Simulation summary

* metal-ferroelectric-metal stack of (001)-oriented P4mm BaTiO₃ and Ag(001) electrodes at zero bias, 17 cation planes thick, ending in TiO2, fcc Ag strained to fit the film, abrupt single-domain model: RPBE on r²SCAN+rVV10 geometries (remark: the same calculation in r2SCAN+rVV10 missed its lab check; sensitive to the k-mesh; sensitive to spin; carriers spilled into the film in r2SCAN+rVV10, so barriers and fields reflect a pinned band edge, not the interface; includes any change in the interface's bonding) change in the electron barrier on polarization switching (pointing away from the electrode minus toward it) 0.06 eV
* shorted FeCAP made of (001)-oriented Pca21 Hf₀.₅Zr₀.₅O₂ and W(110) electrodes, 8 cation planes thick, ordered alloy, bcc W strained to fit the film, abrupt single-domain model, polarization counted from cubic fluorite, with Ti in place of all the outermost cations at its top interface, at the bottom electrode: RPBE on r²SCAN+rVV10 geometries (remark: the same calculation in r2SCAN+rVV10 missed its lab check; includes any change in the interface's bonding) change in the electron barrier on polarization switching (pointing away from the electrode minus toward it) -0.26 eV
* metal-ferroelectric-metal stack of (001)-oriented P4mm KNbO₃ and Al(001) electrodes at zero bias, 16 cation planes thick, ending in NbO2 below and KO above, fcc Al strained to fit the film, abrupt single-domain model, at the bottom electrode: r²SCAN+rVV10 (remark: this method missed its lab check; an electrode reconstructed; sensitive to the k-mesh; carriers spilled into the film in r2SCAN+rVV10, so barriers and fields reflect a pinned band edge, not the interface; includes any change in the interface's bonding) change in the electron barrier on polarization switching (pointing away from the electrode minus toward it) 0.03 eV, change in the electron barrier on polarization switching (pointing away from the electrode minus toward it, scaled to a thick film) 0.04 eV, effective screening length 0.004 Å
* metal-ferroelectric-metal stack of (001)-oriented P4mm PbTiO₃ and Pt(001) electrodes at zero bias, 16 cation planes thick, ending in TiO2 below and PbO above, fcc Pt strained to fit the film, abrupt single-domain model, at the bottom electrode: TASK on r²SCAN+rVV10 geometries (remark: the same calculation in r2SCAN+rVV10 missed its lab check; a band edge is near the Fermi level in r2SCAN+rVV10, so carriers may spill into the film; includes any change in the interface's bonding) change in the electron barrier on polarization switching (pointing away from the electrode minus toward it) 1.02 eV
* tetragonal-phase (P4mm) PbTiO₃(001) with RuO₂-terminated SrRuO₃(001) top and bottom contacts shorted together, 17 cation planes thick, ending in PbO, cubic perovskite SrRuO3 strained to fit the film, abrupt single-domain model, with Sr in place of all the outermost cations at its top interface, at the top electrode: PBEsol on r²SCAN+rVV10 geometries (remark: the same calculation in r2SCAN+rVV10 missed its lab check; carriers spilled into the film in r2SCAN+rVV10, so barriers and fields reflect a pinned band edge, not the interface; sensitive to spin; a band edge is near the Fermi level in r2SCAN+rVV10, so carriers may spill into the film; includes any change in the interface's bonding) change in the electron barrier on polarization switching (pointing away from the electrode minus toward it) 1.62 eV
* a shorted capacitor of wurtzite Al0.67Sc0.33N (0001) between RuO2-ended SrRuO3(001) electrodes, 8 cation planes thick, ordered alloy with zigzag chains of the rarer cation, cubic perovskite SrRuO3 strained to fit the film, single domain: RPBE on r²SCAN+rVV10 geometries (remark: the same calculation in r2SCAN+rVV10 missed its lab check; the electrode is strained by up to 6.2%; an electrode reconstructed; an interface reacted; a band edge is near the Fermi level in r2SCAN+rVV10, so carriers may spill into the film; includes any change in the interface's bonding) change in the electron barrier on polarization switching (pointing away from the electrode minus toward it) 1.25 eV
* tetragonal-phase (P4mm) PbZr₀.₅Ti₀.₅O₃(001) with VO₂-terminated SrVO₃(001) top and bottom contacts shorted together, 17 cation planes thick, ending in PbO, ordered alloy, cubic perovskite SrVO3 strained to fit the film, abrupt single-domain model: r²SCAN+rVV10 (remark: this method missed its lab check; sensitive to spin; a band edge is near the Fermi level in r2SCAN+rVV10, so carriers may spill into the film; includes any change in the interface's bonding) change in the electron barrier on polarization switching (pointing away from the electrode minus toward it) 1.25 eV, change in the electron barrier on polarization switching (pointing away from the electrode minus toward it, scaled to a thick film) 1.43 eV, effective screening length 0.075 Å
* metal-ferroelectric-metal stack of (001)-oriented P4mm PbZr₀.₅Ti₀.₅O₃ and Ag(001) electrodes at zero bias, 17 cation planes thick, ending in PbO, ordered alloy, fcc Ag strained to fit the film, single domain: TASK on r²SCAN+rVV10 geometries (remark: the same calculation in r2SCAN+rVV10 missed its lab check; an interface reacted; includes any change in the interface's bonding) change in the electron barrier on polarization switching (pointing away from the electrode minus toward it) 0.37 eV
* (001)-oriented polar orthorhombic Hf₀.₅Zr₀.₅O₂ (space group Pca2_1) between short-circuited titanium-terminated TiN(111) electrodes, 8 cation planes thick, ordered alloy, at -2% biaxial strain, rock-salt TiN strained to fit the film, abrupt single-domain model, polarization counted from cubic fluorite: r²SCAN+rVV10 (remark: this method missed its lab check; includes any change in the interface's bonding) change in the electron barrier on polarization switching (pointing away from the electrode minus toward it) 0.43 eV, change in the electron barrier on polarization switching (pointing away from the electrode minus toward it, scaled to a thick film) 0.47 eV, effective screening length 0.034 Å
* a shorted capacitor of polar (Pca21) Hf0.5Zr0.5O2 (111) between Ru(0001) electrodes, 6 cation planes thick, ordered alloy, hcp Ru strained to fit the film, abrupt single-domain model, polarization counted from cubic fluorite, with 1 O removed for each outermost cation at its top interface, at the bottom electrode: PBEsol with a finer k-mesh on r²SCAN+rVV10 geometries (remark: the same calculation in r2SCAN+rVV10 missed its lab check; includes any change in the interface's bonding) change in the electron barrier on polarization switching (pointing away from the electrode minus toward it) -0.23 eV
* (001)-oriented polar orthorhombic HfO₂ (space group Pca2_1) between short-circuited niobium-terminated NbN(111) electrodes, NaCl-type NbN strained onto a film of 8 cation planes, sharp-interface monodomain model, polarization relative to the cubic CaF₂-type structure: TASK on r²SCAN+rVV10 geometries (remark: the same calculation in r2SCAN+rVV10 missed its lab check; includes any change in the interface's bonding) change in the electron barrier on polarization switching (pointing away from the electrode minus toward it) -0.69 eV
* short-circuited Pt(111)/wurtzite Al₀.₆₇Sc₀.₃₃N(0001)/Pt(111) capacitor, single-domain film of 12 cation layers, minority cations ordered in zigzag chains, sharp interfaces, fcc Pt electrodes strained to the film lattice: PBEsol with a finer k-mesh on r²SCAN+rVV10 geometries (remark: the same calculation in r2SCAN+rVV10 missed its lab check; includes any change in the interface's bonding) change in the electron barrier on polarization switching (pointing away from the electrode minus toward it) -0.31 eV
* tetragonal-phase (P4mm) BaTiO₃(001) with SrO-terminated SrRuO₃(001) top and bottom contacts shorted together, tFE = 25 cation layers, TiO₂-terminated, cubic perovskite SrRuO₃ strained to the FE lattice, sharp interfaces, single domain: PBEsol on r²SCAN+rVV10 geometries (remark: the same calculation in r2SCAN+rVV10 missed its lab check; a band edge is near the Fermi level in r2SCAN+rVV10, so carriers may spill into the film; includes any change in the interface's bonding) change in the electron barrier on polarization switching (pointing away from the electrode minus toward it) 0.81 eV
* ZrN/GaN/ZrN stack in short circuit ((0001)-oriented wurtzite film, Zr-terminated (111) electrodes), single-domain film of 8 cation layers, sharp interfaces, rocksalt ZrN electrodes strained to the film lattice: PBEsol on r²SCAN+rVV10 geometries (remark: the same calculation in r2SCAN+rVV10 missed its lab check; carriers spilled into the film in r2SCAN+rVV10, so barriers and fields reflect a pinned band edge, not the interface; includes any change in the interface's bonding) change in the electron barrier on polarization switching (pointing away from the electrode minus toward it) -1.48 eV
* a shorted capacitor of polar (Pca21) Hf0.5Zr0.5O2 (001) between Mo(110) electrodes, 8 cation planes thick, ordered alloy, bcc Mo strained to fit the film, abrupt single-domain model, polarization counted from cubic fluorite, with Y in place of all the outermost cations and 1/2 O removed for each outermost cation at its top interface, at the bottom electrode: LDA on r²SCAN+rVV10 geometries (remark: the same calculation in r2SCAN+rVV10 missed its lab check; includes any change in the interface's bonding) change in the electron barrier on polarization switching (pointing away from the electrode minus toward it) 0.15 eV
* a shorted capacitor of wurtzite Al0.67Sc0.33N (0001) between Ta(110) electrodes, 8 cation planes thick, ordered alloy with zigzag chains of the rarer cation, bcc Ta strained to fit the film, single domain: PBEsol with a finer k-mesh on r²SCAN+rVV10 geometries (remark: the same calculation in r2SCAN+rVV10 missed its lab check; the electrode is strained by up to 5.2%; an interface reacted; includes any change in the interface's bonding) change in the electron barrier on polarization switching (pointing away from the electrode minus toward it) -0.07 eV
* a shorted capacitor of wurtzite GaN (0001) between Hf-ended HfN(111) electrodes, 8 cation planes thick, rock-salt HfN strained to fit the film, single domain: PBEsol on r²SCAN+rVV10 geometries (remark: the same calculation in r2SCAN+rVV10 missed its lab check; an interface reacted; a band edge is near the Fermi level in r2SCAN+rVV10, so carriers may spill into the film; includes any change in the interface's bonding) change in the electron barrier on polarization switching (pointing away from the electrode minus toward it) 1.12 eV
* a shorted capacitor of wurtzite AlN (0001) between Mo(110) electrodes, 12 cation planes thick, bcc Mo strained to fit the film, abrupt single-domain model: RPBE on r²SCAN+rVV10 geometries (remark: the same calculation in r2SCAN+rVV10 missed its lab check; includes any change in the interface's bonding) change in the electron barrier on polarization switching (pointing away from the electrode minus toward it) -0.61 eV
* short-circuited WSi₂(110)/wurtzite AlN(0001)/WSi₂(110) capacitor, 8 cation planes thick, tetragonal WSi2 strained to fit the film, abrupt single-domain model: LDA on r²SCAN+rVV10 geometries (remark: the same calculation in r2SCAN+rVV10 missed its lab check; an electrode reconstructed; includes any change in the interface's bonding) change in the electron barrier on polarization switching (pointing away from the electrode minus toward it) -0.29 eV
* shorted MIM structure with rhodium-terminated RhAl(001) plates and a (001)-oriented P4mm PbTiO₃ insulator, 16 cation planes thick, ending in TiO2 below and PbO above, CsCl-type RhAl strained to fit the film, abrupt single-domain model, at the bottom electrode: RPBE on r²SCAN+rVV10 geometries (remark: the same calculation in r2SCAN+rVV10 missed its lab check; the electrode is strained by up to 7.8%; carriers spilled into the film in r2SCAN+rVV10, so barriers and fields reflect a pinned band edge, not the interface; includes any change in the interface's bonding) change in the electron barrier on polarization switching (pointing away from the electrode minus toward it) 1.19 eV
* short-circuited Al(111)/wurtzite Al₀.₆₇Sc₀.₃₃N(0001)/Al(111) capacitor, single-domain film of 8 cation layers, minority cations ordered in zigzag chains, sharp interfaces, fcc Al electrodes strained to the film lattice: r²SCAN+rVV10 (remark: this method missed its lab check; an electrode reconstructed; includes any change in the interface's bonding) change in the electron barrier on polarization switching (pointing away from the electrode minus toward it) -0.16 eV, change in the electron barrier on polarization switching (pointing away from the electrode minus toward it, scaled to a thick film) -0.16 eV, effective screening length -0.007 Å
* slab of hexagonal wurtzite AlN(0001) in contact on both sides with the (0001) surface of short-circuited hafnium electrodes, 8 cation planes thick, hcp Hf strained to fit the film, single domain: RPBE on r²SCAN+rVV10 geometries (remark: the same calculation in r2SCAN+rVV10 missed its lab check; an interface reacted; includes any change in the interface's bonding) change in the electron barrier on polarization switching (pointing away from the electrode minus toward it) -0.39 eV
* TaN/Al₀.₆₇Sc₀.₃₃N/TaN stack in short circuit ((0001)-oriented wurtzite film, Ta-terminated (111) electrodes), single-domain film of 8 cation layers, zigzag-chain ordering of the minority cation, abrupt interfaces, rocksalt TaN coherently strained to the film: RPBE on r²SCAN+rVV10 geometries (remark: the same calculation in r2SCAN+rVV10 missed its lab check; the electrode is strained by up to 5.4%; a band edge is near the Fermi level in r2SCAN+rVV10, so carriers may spill into the film; includes any change in the interface's bonding) change in the electron barrier on polarization switching (pointing away from the electrode minus toward it) 0.67 eV
* wurtzite-phase GaN (0001) layer between two grounded N-terminated WN (0001) contacts, thickness = 8 cation planes, misfit strain applied to the NiAs-type WN electrodes, abrupt interfaces and a single domain assumed: PBEsol with a finer k-mesh on r²SCAN+rVV10 geometries (remark: the same calculation in r2SCAN+rVV10 missed its lab check; an electrode reconstructed; includes any change in the interface's bonding) change in the electron barrier on polarization switching (pointing away from the electrode minus toward it) -0.09 eV